{"compound": "KO3Ta", "space_group": "Pm-3m", "system": "S_{O}, substituted fraction x = 1/24", "method": "r2SCAN+rVV10", "substitution energy [eV]": 4.82}
{"compound": "FeNiPt2", "space_group": "P4/mmm", "system": "Ge_{Fe}, substituted fraction x = 1/8", "method": "r²SCAN", "substitution energy [eV]": 0.11}
{"compound": "BaCoSi", "space_group": "P4/nmm", "system": "(100) surface, 3.9 Å film", "method": "r²SCAN", "mean nearest-neighbor separation [Å]": 2.335, "z_max − z_min of the slab's atomic positions [Å]": 3.000, "shortest nearest-neighbor distance [Å]": 2.119}
{"compound": "Ag4SnSe5", "space_group": "I4/m", "system": "(001) surface, 5.5 Å film", "method": "LDA", "remark": "doubtful", "E_vac − E_F [eV]": 5.59}
{"compound": "TiTaNb3C4", "space_group": "Cm", "method": "HSE06", "remark": "doubtful: it includes the strain energy of another functional's geometry", "ΔE_f [eV/atom]": -0.81}
{"compound": "IrCo2Ga", "space_group": "F-43m", "method": "PBEsol", "cell length a [Å]": 5.806}
{"compound": "B2CdGeO6", "space_group": "R-3", "system": "Be_{B}, substituted fraction x = 1/8", "method": "PET-OMat-S (machine-learned potential)", "substitution energy [eV]": 1.91}
{"compound": "Ag4Zn", "space_group": "C2/m", "system": "Cu_{Ag} (next to 8 Ag and 4 Zn), substituted fraction x = 1/28", "method": "PBEsol", "substitution energy [eV]": 0.23}
{"compound": "Mg3AgIn12", "space_group": "P4/mmm", "system": "Ga substituting for In (site 2 of 5), 8.33% Ga", "method": "WC", "near-Fermi-level density of states (DOS, window half-width ≈ 0.4 eV) [states/eV per atom]": 0.397}
{"compound": "Sr3CaAl8", "space_group": "Cm", "system": "Zr substituting for Sr (next to 12 Al, 1 Ca and 3 Sr), 1 in 9", "method": "PBEsol", "near-Fermi-level density of states (DOS, window half-width ≈ 0.4 eV) [states/eV per atom]": 0.508}
{"compound": "FH3K4", "space_group": "I4/mmm", "method": "HSE06", "average volume per atom [Å3/atom]": 21.7}
{"compound": "Zr2AgIn", "space_group": "I4/mmm", "system": "Mg substituting for In, 1 in 8", "method": "r²SCAN", "cell length a [Å]": 4.389, "unit cell dimension c [Å]": 8.661, "mean distance between the dopant and its 12 nearest neighbours [Å]": 3.083, "lattice volume change on a per-atom basis [%]": -0.110}
{"compound": "(110) PdTa surface", "space_group": "P4/mmm", "system": "9.8 Å slab", "method": "HSE06", "E_vac − E_F [eV]": 4.17}
{"compound": "FeNi5", "space_group": "Cmmm", "system": "(010) surface, 5.2 Å film", "method": "r²SCAN", "remark": "doubtful: it includes the strain energy of another functional's geometry", "surface energy [J m⁻²]": 2.50}
{"compound": "In3GaAl3N7", "space_group": "R3m", "system": "C substituting for N (site 3 of 7), 1 in 21", "method": "SOGGA", "remark": "doubtful: the moment doesn't fit the electron count, so bands are partly filled on this k-mesh", "net spin magnetisation per cell [Bohr magnetons]": 0.505, "maximum local spin moment [Bohr magnetons]": 0.070}
{"compound": "Al2AsSb", "space_group": "Cm", "system": "Sn substituting for Sb (site 1 of 3), 1 in 8", "method": "TM", "near-Fermi-level density of states (DOS, window half-width ≈ 0.4 eV) [states/eV per atom]": 0.330}
{"compound": "In3GaSe4", "space_group": "Cm", "system": "Hg substituting for In (site 3 of 3), 1 in 12", "method": "r2SCAN+D4", "calculated largest energy gap near the Fermi level [eV]": 0.695, "calculated E_gap (HOMO-LUMO) [eV]": 0.000}
{"compound": "RuWO5", "space_group": "Pmma", "system": "(100) surface, 9.6 Å film", "method": "rev-vdW-DF2", "near-Fermi-level density of states (DOS, window half-width ≈ 0.2 eV) [states/eV per atom]": 0.388}
{"compound": "MgAu2Bi", "space_group": "P4/mmm", "system": "(110) surface, 4.8 Å film", "method": "BEEF-vdW", "E_vac − E_F [eV]": 4.04}
{"compound": "AsGa2In2P3", "space_group": "Pm", "system": "Ga_{P}^× (site 3 of 6), 32-atom simulation cell", "method": "r²SCAN", "remark": "doubtful", "net spin magnetisation per cell [Bohr magnetons]": 0.148, "maximum local spin moment [Bohr magnetons]": 0.018}
{"compound": "Fe6P4Zr", "space_group": "P-6m2", "system": "Va_{P}^× (9-fold site), 33-atom simulation cell", "method": "PBEsol+DMFT", "largest local d moment surviving at long times in the paramagnet [Bohr magnetons]": 1.244, "instantaneous d-shell moment (maximum over sites) [Bohr magnetons]": 2.019}
{"compound": "Bi5Sb7", "space_group": "Cm", "method": "PBEsol", "lowest ω_opt(Γ) (< 0 if imaginary) [cm-1]": 40.99}
{"compound": "CsNbSe4Tl2", "space_group": "I-42m", "method": "HSE06", "ΔE_f [eV/atom]": -0.88}
{"compound": "(10-10) GaIrSc surface", "space_group": "P-62m", "system": "12.1 Å slab", "method": "HSE06", "E_vac − E_F [eV]": 3.44}